Q: What does r²SCAN give for Pt4AuIn [P21/m]?
A: The electrons per atom (filled shells, In 5p) is 2.2 and the band centre from the Fermi level (filled shells, In 5p) is -4.70 eV.

Task: estimate the r²SCAN result for cuprous oxide [Fd-3m] (remark: elastically unstable).
Answer: density 3.24 g/cm³
In experiments on Cu2O (cubic, Pn-3m), the density is 6 g/cm³.